DFT results

* Mg4N2Na2P4SSrTh2 in I4/mmm: r²SCAN+rVV10 E_f -1.32 eV per atom